Calculated properties

| crystal | space group | system | functional | result | experiment |
|---|---|---|---|---|---|
| SiTeS | P2_1/c | - | r²SCAN+rVV10 | ΔH_f -0.39 eV atom⁻¹ | - |
| xenotime YPO4 | - | (100) slab | DFT-r2SCAN | E_surf 0.76 J m-2 | - |
| InVO4 | Cmcm | (011) surface | DFT-r2SCAN | IP 7.91 eV | - |
| LaIn3S6 | P2_1/m | - | DFT-HSE06 | calculated E_g (direct) 2.05 eV; calculated band gap with SOC 1.99 eV | - |
| Ti2CrRh | P4/mmm | (110) slab | DFT-r2SCAN | E_surf 2.25 J m-2 | - |
| V2O5 | C2/m | - | r²SCAN+rVV10 | crystal density 3.50 g/cc; E_compound − E_competing phases 15 meV per atom; cohesion energy 5.94 eV atom⁻¹ | V2O5 (Pmmn): density = 3367 kg/m³ (298 K), cohesive energy = 5.68 eV per atom (atomization enthalpy at 298 K, from measured heats, thermochemical cycle) |
| NbFe3Ni12 | P4/mmm | - | DFT-r2SCAN | volume per atom 11.2 A^3/atom | - |
| Cu8Ag | I4/mmm | - | DFT-r2SCAN | volume per atom 12.1 A^3/atom | - |
| Mn6RhPt | P4/mmm | - | DFT-r2SCAN | magnetic moment per atom 0.89 μ_B/atom | - |
| PtVO4 | Cmmm | - | DFT-r2SCAN | G 112 GPa; Young's modulus 295 GPa | - |
| rhombohedral GeSe | R3m | - | r²SCAN+rVV10 | G 27 GPa; Young's modulus 67 GPa | - |
| PdBi | P6_3/mmc | - | DFT-r2SCAN | magnetic moment per atom 0.00 μ_B/atom | - |